Computed values

formula & symmetry & system & method & remark & result \\
\hline
extra Ge atom in organosilicate glass (SiCOH) with one methyl group to three Si & - & Fermi level at the middle of the band gap & DD-PBE0 on r²SCAN geometries & not checked against measurements; the glass is a bond-switching model; a higher charge may be more stable; no lower charge was tried & most stable charge state 0.00 e \\
added Zn atom in a-Ga2O3 & - & Fermi level at the middle of the band gap & DD-PBE0 on r²SCAN geometries & not checked against measurements; a learned potential made the glass & most stable charge state 2 e \\
added Al atom in a-As2Se3 & - & Fermi level at the middle of the band gap & r²SCAN & this method missed its lab check; a learned potential made the glass; the guest binds to a flaw of the glass in some cells & most stable charge state 1 e \\
an extra Ga atom in amorphous LaAlO3 & - & Fermi level at mid-gap & PBEsol on r²SCAN geometries & not checked against measurements; a learned potential made the glass & most stable charge state 3 e \\
Ir dissolved interstitially in a-Si:H with 10% H & - & Fermi level at the middle of the band gap & DD-PBE0 on r²SCAN geometries & not checked against measurements; a learned potential made the glass; no lower charge was tried; an electronic state is unsure & most stable charge state 0.00 e \\
silicon carbide (SiC) & F-43m, no. 216 & Ga on Si's site at the Si core of the 90° Shockley partial, Burgers vector 1/6⟨112⟩, line along ⟨110⟩, glide plane (111), core structure: glide set, with the double-period reconstruction, one defect per 12.3 Å of line & HSE06 on r²SCAN geometries & not checked against measurements & most stable charge state (at the core, Fermi level at mid-gap) 1 e; most stable charge state (in the bulk, Fermi level at mid-gap) -1 e; transition level above the bulk valence band (+1/-1, at the core) 1.38 eV; transition level above the bulk valence band (0/-1, in the bulk) 0.25 eV \\
added Ag atom in a-Ta2O5 & - & Fermi level at the middle of the band gap & HSE06 on r²SCAN geometries & not checked against measurements; a learned potential made the glass & most stable charge state 1 e \\
extra Ni atom in PSG with P:Si = 1:8 & - & Fermi level at the middle of the band gap & r²SCAN & not checked against measurements; the glass is a bond-switching model & most stable charge state 1 e \\
gallium(III) arsenide (GaAs) & F-43m, no. 216 & As on Ga's site at the Ga core of the Lomer edge dislocation, Burgers vector 1/2⟨110⟩, line along ⟨110⟩, glide plane (001), core structure: 5/7 ring, one defect per 16.0 Å of line & HSE06 on r²SCAN geometries & not checked against measurements; the crystal between the cell's cores is strongly sheared & most stable charge state (at the core, Fermi level 47% of the way up the gap) 2 e; most stable charge state (in the bulk, Fermi level 47% of the way up the gap) 1 e; transition level above the bulk valence band (+2/+1, in the bulk) 0.50 eV; transition level above the bulk valence band (+1/0, in the bulk) 0.86 eV \\
added Ta atom in a-Si2N2O & - & Fermi level at the middle of the band gap & r²SCAN & not checked against measurements; a learned potential made the glass; the guest binds to a flaw of the glass in some cells & most stable charge state 1 e \\
GaSb & F-43m & Zn on Ga's site at the Ga core of the 90° Shockley partial, Burgers vector 1/6⟨112⟩, line along ⟨110⟩, glide plane (111), core structure: glide set, with the double-period reconstruction, one defect per 17.3 Å of line & HSE06 on r²SCAN geometries & not checked against measurements; an electronic state is unsure & most stable charge state (at the core, Fermi level at mid-gap) -1 e; most stable charge state (in the bulk, Fermi level at mid-gap) -1 e \\
an extra Ni atom in amorphous La2Hf2O7 & - & Fermi level at mid-gap & PBEsol on r²SCAN geometries & not checked against measurements; a learned potential made the glass & most stable charge state 1 e \\